NbAl3 in I4/mmm, Bi migration by the vacancy mechanism, on Al's site, paired with a vacancy of Al / r²SCAN / magnetic moment of Bi (in the lowest state) 0 μB / relaxation volume (in the lowest state) 6.9 Å³ / shortest Bi-Al distance (in the lowest state) 2.79 Å / shortest Bi-Nb distance (in the lowest state) 2.86 Å